Calculated properties

| formula | space group | case | method | remark | result |
|---|---|---|---|---|---|
| thermal ALD of CuAl on Al/Cu-terminated η2-CuAl(001) (axes b < c < a) from [CuI]3, then Al(C2H5)3 | - | doses: 10 Pa for 2 s then 100 Pa for 10 s, with 5 s purges | a mean-field microkinetic model on r²SCAN+rVV10//rev-vdW-DF2 (worse than guessing on published processes) | this model missed its lab check; growth may be false or begin too cold, as the functionals may put it too far downhill; growth from the precursor alone may be false; unlimited, CVD-like growth from an endless supply of gas, off the film's composition | net Al growth per cycle (100 °C) 0.00 atoms/nm²; net Cu growth per cycle (100 °C) 0.28 atoms/nm²; net Al growth per cycle (300 °C) 280 atoms/nm²; net Cu growth per cycle (300 °C) 2500 atoms/nm²; net Al growth per cycle (400 °C) 9600 atoms/nm²; net Cu growth per cycle (400 °C) 42000 atoms/nm² |
| α-cristobalite SiO2(101) with 4.9 single silanols per nm² | - | etch step (*NH)SiF2(CH3) + H2O(g) → *NH2 + SiF2(CH3)(OH)(g) (H2O breaking the last Si-N back bond), 1.63 nm² cell | transition-state theory on r²SCAN+rVV10 | this method missed its lab check on barriers | log10 of the rate of crossing the barrier in s⁻¹ (from the gas at 1 Torr, per free site, 25 °C) -6.5; log10 of the rate of crossing the barrier in s⁻¹ (from the gas at 1 Torr, per free site, 250 °C) -2.8; log10 of the rate of crossing the barrier in s⁻¹ (from the gas at 1 Torr, per free site, 600 °C) -0.8; log10 of the rate constant of crossing the barrier in s⁻¹ (from the adsorbed state, 25 °C) -5.3; log10 of the rate constant of crossing the barrier in s⁻¹ (from the adsorbed state, 250 °C) 2.4; log10 of the rate constant of crossing the barrier in s⁻¹ (from the adsorbed state, 600 °C) 6.5 |
| bare GaN(10-10) surface | - | gain peak (mostly the antisymmetric C-H stretch of CH3 bonded to N; the 2nd highest in wavenumber of 3 such) in the infrared difference spectrum (after less before, reacting groups only, field normal to the surface, 20 cm-1 line width) of the step Hf(NMe2)4 → Hf(NMe2)3* + NMe2*, 1.0 nm² supercell | r²SCAN+rVV10 | not checked against measurements; the product may have lower forms | infrared intensity gained (per cell, as that of one line of the same height) 14 km/mol |
| monoclinic HfO2 | P21/c | Ca on Hf's site next to N on O's site, in its lowest form at each charge | DD-r²SCAN | not checked against measurements | relaxation volume (charge 0) 6.9 Å³ |
| reaction SiCl* + H* → HCl* + Si* on Ni/Si-terminated NiSi(010) (axes b < a < c) | - | - | optB88-vdW//rev-vdW-DF2 | the same calculation in rev-vdW-DF2 missed its lab check; only an estimate, as no saddle converged; the top lies below the separated reactants or products | activation barrier from the separately adsorbed reactants 1.55 eV |
| unsaturated bond on a Ga atom bonded to three N atoms, close to the interface of SiO2 on the polar faces of GaN | - | 0.7 Å into the GaN from interface 1, the Ga face, (0001), of GaN against SiO2, total charge 0, reaction: Ga• + H2S → Ga-SH + H | LC-ωPBE | one path at one site in one model; the dangling bond's spin starts on another atom; a route with other bond changes is lower; the released atom ends up bonded, not free; not checked against measurements | energy of the transition state relative to the neutral dangling bond alone and H2S in the gas 2.04 eV |
| amorphous In2O3 | - | reaction In-O + H2 → In-H + H-O of one molecule with one In-O bond, at one 2.13 Å bond picked for a low transition state, with the attacked In bonded to 5 O, and the leaving O to 4 In at angles of 102°, 112° and 141° to the bond | PBE0-D3(BJ) on r²SCAN+rVV10 geometries | barely checked against measurements; a learned potential made the glass; other bonds change too; probably about 0.2 eV too low, to judge by coupled cluster on molecules; the search is unsure in glasses with a metal; reducing the cations instead may be far more favourable; includes a lasting rearrangement of the glass | transition-state energy (relative to the free gas and the empty glass) 0.59 eV |
| beta-Ga2O3 | C2/m, No. 12 | Sb(Ga), charge +1, spin 1/2, on the Ga site with 6 O at a mean 2.00 Å, about Cs symmetry, nucleus: Ga with 4 O at 1.82 to 1.86 Å, 3.37 Å from the atom with the most spin, mean of 2 alike | r²SCAN on HSE06 geometries | this charge is never the stable one | quadrupole coupling eQVzz/h of ⁶⁹Ga 17.0 MHz; net spin on the atom (in its Voronoi cell) 0.006 electrons |
| GaP | - | As(i) | r²SCAN with HSE06 band edges | a lower state may be missing; the guest may have taken a host atom's site | mean phonon energy (hole capture at charge -1) 30 meV |
| amorphous-phase ZrO2 | - | reaction Zr-O + H2S → Zr-SH + H-O of one molecule with one Zr-O bond, for one 1.96 Å Zr–O bond selected for low product energy, attacked Zr coordinated by 6 O, leaving O by 2 Zr, Zr–O–Zr angle 146° | r²SCAN+rVV10 | this method missed its lab check on reaction energies; a learned potential made the glass; other bonds change too; the search is unsure in glasses with a metal | free energy of reaction (each gas at 1 bar, 25 °C) 0.93 eV; free energy of reaction (each gas at 1 bar, 400 °C) 1.61 eV; free energy of reaction (each gas at 1 bar, 900 °C) 2.48 eV |
| the gas-phase dissociation Mn(OH)(hfac)⁺ → Mn(hfac) + OH⁺ | - | hfac: hexafluoroacetylacetonato | ωB97M-V//ωB97X-D3(BJ) | not checked against measurements | dissociation energy at 0 K 8.65 eV |
| clean β-Si3N4(0001) slab | - | O atom (bonded to N, and to Si of the surface) of intact adsorbed N2O, θ = 0.67 nm⁻² | PBEsol ΔSCF on r²SCAN+rVV10 geometries | not checked against measurements; the surface is metastable, as it has a lower form; less sure, as electrons probably drifted into a level that the hole pulls down | core-level O 1s binding-energy shift (relative to O bonded to N in gaseous N2O) -3.01 eV |
| adsorbate-free Pd (111) facet | - | C atom (bonded to 3 H and N; one of 2 alike) of intact adsorbed SiMe3(NMe2), θ = 0.95 nm⁻² | r²SCAN+rVV10 | - | shortest bond length C-H 1.09 Å; longest bond length C-H 1.10 Å; bond length C-N 1.48 Å; height above the adsorbate-free surface's top heavy atom 2.8 Å |
| gas-phase dissociative electron attachment e⁻ + InMe3(SMe2) → InMe3⁻ + Me2S | - | - | CCSD(T)//ωB97X-D3(BJ) | not checked against measurements | thermochemical threshold energy at 0 K 0.30 eV |
| ZnTe | - | C(Te), charge state -2, free-carrier scattering neglected | PBEsol (partly with r²SCAN force constants) + T-matrix and Boltzmann transport | the same calculation in r2SCAN missed its lab check on dopants that give free carriers; the defect's scattering is probably a little low | threshold defect concentration (lowering the lattice thermal conductivity at 300 K by 10%) 1.6e+19 cm⁻³; threshold defect concentration (lowering the lattice thermal conductivity at 300 K by 50%) 1.9e+20 cm⁻³ |
| interstitial O in amorphous In-Ga-Zn oxide (In:Ga:Zn = 10:1:1) | - | at a site where it rests at charge 0 as a peroxide ion, with O bonded to In at 2.23 Å, In at 2.25 Å, and O bonded to Zn at 1.97 Å, In at 2.26 Å, In at 2.41 Å, Fermi level at the conduction band minimum, against ½O2 | DD-PBE0 | a learned potential made the glass; not checked against measurements, and a related check on crystals missed; one site in one model | formation energy (charge -2) -0.51 eV |
| amorphous Ga-Zn-O with Ga:Zn = 2:1 | - | O atom (bonded to 2 Ga and 1 Zn; 3.63 Å from the defect) at an O vacancy holding one H (charge +1; as H on metal; the missing O was bonded to 3 Ga; nearest metals Ga at 1.7 Å, Ga at 2.1 Å, Ga at 3.0 Å, Ga at 3.0 Å and Zn at 3.1 Å) | DFT (r2SCAN) | such values missed their lab check; a learned potential made the glass | quadrupole coupling C_Q of ¹⁷O 5.08 MHz; field-gradient asymmetry η 0.23 |
| one Ti adatom on strained Cu(111) (εxx = εyy = +3%) | - | - | r²SCAN+rVV10 | - | distance to the nearest Cu atom (at its lowest site) 2.47 Å; height above the clean surface's outermost atom (at its lowest site) 1.89 Å; Bader charge (at its lowest site) 0.95 e; magnitude of its Hirshfeld spin moment (at its lowest site) 1.89 μB |
| hydroxylated α-Al2O3(1-102), with 4.1 terminal OH and 4.1 bridging OH per nm², after adsorbing 1.6 HCl per nm² | - | removal of one surface atom as H2O(g), 1.22 nm² cell | RPBE//r²SCAN+rVV10 | not checked against measurements; an upper bound; the starting surface has a lower form | removal energy (at the easiest site found, with any ligands taken from the surface) 1.23 eV |
| reaction RuCp2* → Ru(Cp)* + (Cp)* on Ru(10-15) precovered with 8.9 O per nm² | - | 1.69 nm² surface supercell | rev-vdW-DF2 | this method missed its lab check on clean surfaces' barriers; the layer has a lower arrangement that the search missed; the layer rearranges into a higher form than its reference, and a lower one may exist; the search may have missed a lower arrangement of the layer | energy of the transition state relative to the gas-phase reactant -1.78 eV; energy of the transition state less that on the clean surface, both relative to the gas 1.53 eV |
| AlN | - | As(Al), N↑ − N↓ equivalent to 0 μB at q = 0 and 1 μB at q = -1 | hybrid DFT (HSE06) | one charge is never the lowest (negative U); such energies were too low in their lab check | vertical photoionization energy (electron release from charge -1) 2.54 eV; vertical emission energy if radiative (hole capture at charge -1) 3.06 eV |
| substitutional Y on the Pd site in amorphous Pd80Si20 | - | average over sites | DFT (r2SCAN) | not checked against measurements; a learned potential made the glass | substitution energy (against bulk Y and bulk Pd) -1.58 eV |
| amorphous 1:2:1 indium-gallium-zinc oxide | - | Zn atom (bonded to 4 O; to 5 O without the defect; 3.19 Å from the defect) at an O vacancy holding one H (charge +1; as H on metal; the missing O was bonded to 1 In and 2 Ga; nearest metals Ga at 1.6 Å, Ga at 2.8 Å, In at 2.8 Å, In at 2.9 Å and Zn at 3.2 Å) | LAK on r²SCAN geometries | such values missed their lab check; a learned potential made the glass | quadrupole coupling C_Q of ⁶⁷Zn 18.2 MHz |
| amorphous 2:1:3 indium-gallium-zinc oxide | - | O atom (bonded to 3 In; 3.60 Å from the defect) at an O vacancy holding two H (charge +2; as one H on metal and a hydroxyl; the missing O was bonded to 1 Ga and 3 Zn; nearest metals Zn at 1.9 Å, Zn at 2.0 Å, Zn at 2.3 Å, Ga at 3.1 Å and Zn at 3.4 Å) | DFT (r2SCAN) | such values missed their lab check; a learned potential made the glass | quadrupole coupling C_Q of ¹⁷O 4.71 MHz; field-gradient asymmetry η 0.47 |